{"formula": "isolated slab with 8 metal-atom layers built from bulk ferroelectric Pca21 ZrO2 in the (011) orientation", "case": "polar c axis, 38 Å² surface cell with 2 H2O adsorbed per face and 1 H⁺ moved from the P+ face to the P− face", "xc": "one-shot HSE06 on r2SCAN+rVV10 orbitals and geometries", "remark": "not checked against measurements; sensitive to the arrangement of H; the k-mesh can miss a band edge", "ionization potential of the positively poled surface [eV]": 7.90, "ionisation energy I of the surface with negative bound charge [eV]": 6.77, "P+ surface electron affinity [eV]": 2.37, "depth of the conduction band minimum below the vacuum level of the negative polar face [eV]": 1.23, "theoretical E_gap (counting any surface states) [eV]": 5.54}
{"formula": "Al(N(CH3)2)2Cp adsorbate on the (110) face of CoAl terminated by aluminum and cobalt", "xc": "optB88-vdW//rev-vdW-DF2", "remark": "the same calculation in rev-vdW-DF2 missed its lab check; the program warned about an electronic state", "formation energy relative to gas-phase Al(N(CH3)2)2Cp [eV]": -3.23, "ΔEf [Al(s), CH4(g), NH3(g), H2(g) reference] [eV]": 5.69}
{"formula": "amorphous In-Ga-Zn oxide (In:Ga:Zn = 5:1:3)", "case": "O atom (bonded to 2 In and 1 Zn; to 2 In and 2 Zn without the defect; 2.71 Å from the defect) at an O vacancy (charge +2; the missing O was bonded to 1 Ga and 2 Zn; nearest metals Zn at 2.4 Å, Ga at 2.5 Å, Zn at 2.7 Å, Zn at 3.0 Å and Zn at 3.4 Å)", "xc": "r2SCAN meta-GGA", "remark": "not checked against measurements; a learned potential made the glass; includes a lasting rearrangement of the glass; without the cell's charged background, about 0.2 eV higher per unit of positive charge; with the core hole its sign may differ", "initial-state O 1s core-level binding energy shift relative to the O average in the defect-free film [eV]": -0.17, "change in the atom's initial-state O 1s binding energy on introducing the defect [eV]": -0.52}
{"formula": "reaction Al(CH3CH(CH2)CH3)(EtCp)* → Al(CH3CH(CH2)CH3)* + (EtCp)* on Al/Ni-terminated NiAl(110)", "xc": "harmonic transition-state theory on r2SCAN+rVV10//rev-vdW-DF2", "remark": "the same calculation in rev-vdW-DF2 missed its lab check on barriers", "log10(k1/s⁻¹), forward step, T = 200 °C": 9.8, "log10(k1/s⁻¹), forward step, T = 300 °C": 10.2, "log10(k1/s⁻¹), forward step, T = 400 °C": 10.5, "log10 of the backward rate constant in site⁻¹ s⁻¹ at 300 °C and unit coverages": 8.4}
{"formula": "polar orthorhombic (Pca21) Hf0.5Zr0.5O2 with Ge on 6.25% of the cation sites", "case": "in-plane lattice fixed to the polar phase's (111) plane at 0% biaxial strain, most stable orientation of this phase, one Hf15Zr15Ge2O64 special quasirandom structure", "xc": "r2SCAN+rVV10", "remark": "not checked against measurements", "shortest cell edge in the pseudocubic setting [Å]": 5.010, "pseudocubic lattice parameter bpc, with apc ≤ bpc ≤ cpc [Å]": 5.044, "maximum pseudocubic lattice parameter [Å]": 5.285}
{"formula": "clean monoclinic HfO2(-111) surface", "case": "surface Hf atom (bonded to 6 O, and to N of the adsorbate; 1.0 Å below the adsorbate-free surface's top heavy atom; one of 3 alike) beside the adsorbed product of the step Hf(NEtMe)4 → Hf(NEtMe)3* + NEtMe*, 0.76 nm⁻² coverage", "xc": "r2SCAN ΔSCF on r2SCAN+rVV10 geometries", "remark": "its lab check passed, but had no case like this; the product may have lower forms; less sure for a transition metal in a compound", "Hf 4f7/2 CLS relative to the substrate component [eV]": -0.02, "initial-state term of ΔEB(Hf 4f7/2) relative to the substrate line [eV]": 0.01, "final-state contribution to the Hf 4f7/2 core-level shift relative to the substrate peak [eV]": -0.03}
{"formula": "methylated amorphous SiO2 with 2.8 Si-CH3/nm² and 1.4 OH/nm² (model of SiOCH)", "case": "(benzene)(1,3-cyclohexadiene)ruthenium adsorbed on a full inhibitor layer of bis(dimethylamino)dimethylsilane (bound by SiMe2(NMe2)2 + H* → SiC4H12N* + C2H7N; 0.7 per nm²), in-plane cell area 1.45 nm²", "xc": "HSE06-D3(BJ)//r2SCAN+rVV10", "remark": "not checked against measurements; one patch of a glass that a learned potential made; the slab may have a lower form", "molecular adsorption energy (negative if bound) [eV]": -0.77}
{"formula": "1L-SnTe in the SnS-type phase", "case": "at +4% biaxial strain, in a form with the polar displacement turned along the zigzag axis, on the polar form's lattice", "xc": "r2SCAN+rVV10", "remark": "not checked against measurements", "energy measured from that of the polar phase [meV per 4-atom cell]": 33.78}
{"formula": "reaction Cu(dmap)2* → Cu(dmap)* + dmap* on Cu(111)", "case": "dmap: 1-dimethylamino-2-propoxide", "xc": "optB88-vdW//rev-vdW-DF2", "remark": "this method puts whole depositions too far uphill", "reaction energy relative to isolated adsorbed species, without coadsorbate interactions [eV]": -0.40}
{"formula": "interstitial N atom at the coincidence interface formed by the Al3Sc(111) and Ru(0001) surfaces", "case": "solute coverage 1 atom per 0.87 nm², 3:13 coincidence cell, 16.1° rotation, Ru strained 2.7% and 2.7%", "xc": "DFT (PBEsol)", "remark": "not checked against measurements; an idealized interface, with no sites tried inside the Ru", "interstitial segregation energy from bulk Al3Sc at the lowest-energy segregation site (negative if exothermic) [eV]": -0.62}
{"formula": "the gas-phase dissociative ionization e⁻ + GeH2F → GeHF + H⁺ + 2 e⁻", "xc": "r2SCAN-D4//ωB97X-D3(BJ)", "remark": "not checked against measurements", "thermochemical reaction threshold ΔE(0 K) [eV]": 15.60}
{"formula": "amorphous TiO2 film surface with an areal OH density of 4.1/nm²", "case": "H2O adsorbed on a full inhibitor layer of 3-hexyne (bound by hexyne + H* → C6H11*; 2.7 per nm²), in-plane cell area 1.46 nm²", "xc": "r2SCAN+rVV10", "remark": "one patch of a glass that a learned potential made", "Δμ per cell on adsorption (positive for positive end outward) [e Å]": 0.20, "zero-point energy (ZPE) contribution to the adsorption energy [eV]": 0.10, "harmonic entropy change of adsorption, ΔS_ads(250 °C, 1 bar) [J/(mol K)]": -148}
{"formula": "clean W(110)", "case": "ordered monolayer of the carboxylic acid C11H5F17O2 (R-COOH → RCOO* + ½ H2, R = 1H,1H,2H,2H-perfluorodecyl)", "xc": "r2SCAN+rVV10 on rev-vdW-DF2 geometries", "remark": "not checked against measurements; a small difference, which magnifies errors; at one density or more, a carboxylate has bent over, and binds through its carbon too", "reaction energy per additional molecule as coverage goes from 2.83 to 3.54 nm⁻² (negative if favourable) [eV]": -3.2}
{"formula": "breaking of the Si-Ge bond in a cluster model of SiGe, SiH2F-GeH3, on reaction with F⁻ in the aqueous phase", "case": "3 extra explicit H2O, [etchant] = 1 M, associative pathway", "xc": "ωB97M-V/C-PCM//B3LYP-D4", "remark": "this method missed its lab check; the change with temperature is unreliable; ωB97M-V's barriers for Ge and SiGe are far above those from measured etch rates", "log10 of the per-bond transition state theory rate in s⁻¹ at 80 °C in 1 M etchant": 4.2}
{"formula": "gas-phase dissociation GeMe3(NH2)⁺ → GeMe3⁺ + NH2", "xc": "ωB97M-V//ωB97X-D3(BJ)", "remark": "not checked against measurements", "ΔE_diss(0 K) [eV]": 1.60}
{"formula": "4H-SiC", "sg": "P63mc", "case": "Mg on Si's site, 4H polytype, charge 0, spin 1, on the quasi-cubic site of Si, about Cs symmetry, nucleus: Mg with 4 C at 2.06 to 2.15 Å, part of the defect, 2.15 Å from the atom with the most spin", "xc": "HSE06 hybrid DFT", "remark": "the isotropic part lacks core polarization", "magnesium-25 hyperfine interaction along the principal axis of weakest coupling [MHz]": 7.72, "²⁵Mg principal hyperfine coupling constant of intermediate magnitude [MHz]": 7.74, "²⁵Mg HFC principal component Aii (largest in magnitude) [MHz]": 13.0}
{"formula": "amorphous In-Ga-Zn-O (In:Ga:Zn = 2:2:1)", "case": "O atom (bonded to 2 In, 1 Ga and 1 Zn; 3.94 Å from the defect) at interstitial H (charge +1; as a hydroxyl; nearest metals Ga at 2.3 Å, Ga at 2.5 Å, Ga at 2.6 Å, In at 2.7 Å and In at 3.5 Å)", "xc": "HSE06 on r2SCAN geometries", "remark": "such values missed their lab check; a learned potential made the glass; includes a lasting rearrangement of the glass; the sign means little, as η is near 1", "C_Q (e²qQ/h) of ¹⁷O [MHz]": 3.94}
{"formula": "five-coordinate site of α-AlF3(01-12)", "case": "ligand transfer F* + AlCl3 → Cl* + AlFCl2, which hands Cl to a top Al atom (originally bonded to 5 F), 1.92 nm² slab cell", "xc": "rev-vdW-DF2//r2SCAN+rVV10", "remark": "not checked against measurements", "energy of adsorption before the reaction step (negative if bound) [eV]": -2.38}
{"formula": "zinc-blende Si0.5Ge0.5", "case": "S at the Si position (SSi), ordered alloy, ground-state structure in each charge state", "xc": "DD-r2SCAN", "remark": "not checked against measurements", "(+1/+2) double donor level above the valence band [eV]": 0.30, "d(ET − EV)/dp, +2/+1 level [meV/GPa]": 0, "linear pressure coefficient of E_CBM − ε(+2/+1) [meV/GPa]": -16}
{"formula": "a-Al2O3", "case": "reaction Al-O + HBr → Al-Br + H-O of one molecule with one Al-O bond, at one 1.91 Å bond picked as typical, with the attacked Al bonded to 5 O, and the leaving O to 4 Al at angles of 91°, 92° and 156° to the bond, in the product", "xc": "r2SCAN+rVV10", "remark": "a learned potential made the glass; other bonds change too; the molecule falls apart with no barrier; the attacked bond doesn't fully break", "Bader charge on Al at the site of attack [e]": 2.48, "q_Bader(leaving O) [e]": -1.55, "partial charge (Bader) on the molecule's Br [e]": -0.75, "QTAIM charge of the transferred H atom [e]": 0.60}
{"formula": "reaction MoO2(acac)2* + O* → MoO2(acac)* + CH3C(O)2CHC(CH3)O* on Mo(110)", "case": "acac: acetylacetonate", "xc": "optB88-vdW//rev-vdW-DF2", "remark": "this method puts whole depositions too far uphill", "reaction energy relative to isolated adsorbed species, without coadsorbate interactions [eV]": 0.06}
{"formula": "monoclinic HfO2(010) between W(110) electrodes", "case": "model's 10 W atoms bonded to ten W and one O in the electrode in a stack", "xc": "PBEsol on r2SCAN geometries", "remark": "atoms' shifts narrowly missed their lab check; one small model of the interface", "average W 4f core-level shift in the initial-state approximation, relative to the mean binding energy inside the electrode [eV]": 0.11, "lowest initial-state W 4f chemical shift referenced to the mean peak position inside the electrode [eV]": -0.14, "maximum initial-state W 4f core-level shift relative to the mean line inside the electrode [eV]": 0.31}
{"formula": "gas-phase reaction Ru(chd)(CO)2 + B(OH)(OSiH3)2 → RuH(OB(OSiH3)2)(chd)(CO)2", "case": "second reactant: a molecular model of boron's hydroxyl; surface modeled: silica; chd: 1,3-cyclohexadiene", "xc": "ωB97X-D3(BJ)", "remark": "a species has a lower, rearranged form; the path may end in a higher isomer of the product", "interatomic distance of the former H–O bond in the product [Å]": 3.68, "MBO of the broken H–O bond in the product": 0.00, "newly formed Ru–H bond distance in the product [Å]": 1.59, "Mayer's bond order for the new ruthenium-hydrogen bond in the reaction product": 0.78, "newly formed Ru–O bond distance in the product [Å]": 2.13, "Mayer's bond order for the new ruthenium-oxygen bond in the reaction product": 0.44}
{"formula": "the gas-phase ion-pair formation e⁻ + GeHI2 → GeI2⁺ + H⁻ + e⁻", "xc": "ωB97M-V//ωB97X-D3(BJ)", "remark": "not checked against measurements", "thermochemical reaction threshold ΔE(0 K) [eV]": 9.69}
{"formula": "Mo at the (21-31) twin boundary in hcp Ru", "case": "areal solute density 1/0.93 nm⁻²", "xc": "DFT (PBEsol)", "remark": "only its sign in r2SCAN was checked against measurements", "Rice-Wang embrittlement energy per solute atom, signed negative for embrittlers and positive for cohesion enhancers, solute not redistributed after cleavage [eV]": 0.13}
{"formula": "H⁺ release from aqueous [Ga(C3H2O4)(H2O)4]⁺ to form dissolved [Ga(C3H2O4)(OH)(H2O)3]", "case": "ligand, in any protonation state: malonate", "xc": "LC-ωPBE-D3(BJ)/SMD//B3LYP-D4 with no outer waters and a literature proton hydration energy", "remark": "the same calculation in ωB97M-V/SMD missed its lab check; the method's mean absolute error on like measurements is 4.1 log units", "dissociation constant (pKa, 25 °C)": 2.0}
{"formula": "amorphous WO3 with 4.1 OH/nm² (model of the native oxide on W)", "case": "reaction [C4H12NSi]H* + HfCl4 → [C4H12NSi]HfCl3* + HCl at a full inhibitor layer of bis(dimethylamino)dimethylsilane (bound by SiMe2(NMe2)2 + 2 H* → SiC4H13N* + C2H7N; 2.0 per nm²), in-plane cell area 1.46 nm²", "xc": "optB88-vdW//r2SCAN+rVV10", "remark": "not checked against measurements; a product has no bond to the surface, and might desorb; one patch of a glass that a learned potential made; other bonds change too; the reference layer relaxed to a lower form", "reaction energy to the fully separated products, referenced to the separated reactants [eV]": 0.32}
{"formula": "a-Ta2O5", "case": "one He atom, bottleneck geometry for a single cell: centre to nearest atom of the empty glass 1.73 Å, ring composition 7 Ta and 7 O, shortest guest–glass separation He···O 2.09 Å", "xc": "PBE0-D3(BJ) on r2SCAN+rVV10 geometries", "remark": "not checked against measurements; a learned potential made the glass", "permeation activation energy EP (maximum along the most favorable pathway through the glass, measured from the free gas) [eV]": 0.77, "diffusion barrier (highest point on the lowest-barrier path through the glass, relative to the lowest-energy site) [eV]": 0.78}
{"formula": "ordered Hf0.5Zr0.5O2", "sg": "Pc", "case": "missing O atom (VO), O site, CN = 2 Hf + 2 Zr, ⟨d⟩ = 2.19 Å, M = 1 μB (q = +1) and 0 μB (q = 0), metastable geometry for q = +1", "xc": "DD-r2SCAN", "(0/+1) donor level above the valence band [eV]": 4.26, "donor ionization energy (0/+1) [eV]": 2.07}
{"formula": "ScCl3* + AlH2* -> AlH2Cl* + ScCl2* on Al/Sc-terminated Al3Sc (111)", "xc": "optB88-vdW//rev-vdW-DF2", "remark": "the same calculation in rev-vdW-DF2 missed its lab check; the saddle is only one stage's, and another may be higher; DFT didn't follow the whole path; the top lies below the separated reactants or products", "Ea relative to separately adsorbed reactants [eV]": 0.70}
{"formula": "Hf in place of Al at the 180° domain wall on (11-20) in wurtzite AlN", "case": "the armchair inversion boundary, charge +1, one defect per 107 Å² of wall, wall moving held flat", "xc": "r2SCAN+rVV10", "remark": "not checked against measurements", "activation energy for motion of an equal area of pristine domain wall [eV]": 2.042}
{"formula": "Rh(CO) + SiH3 dissociation channel of the isolated Rh(SiH3)(CO) molecule", "xc": "ωB97M-V//ωB97X-D3(BJ)", "remark": "not checked against measurements", "BDE at 0 K [eV]": 2.70}